First-principles data

Task: estimate the rev-vdW-DF2 result for ZnTeO3 (zinc tellurite) (space group Pnma) (remark: doubtful: it includes the strain energy of another functional's geometry).
Answer: formation energy -1.30 eV/atom
When ZnTeO3 (amorphous) is measured, the formation enthalpy is -689.6 kJ/mol.

Q: What does WC give for Nb3Si2 (niobium silicide) (space group P4/mbm) (remark: doubtful: it includes the strain energy of another functional's geometry)?
A: The formation energy is -0.70 eV/atom.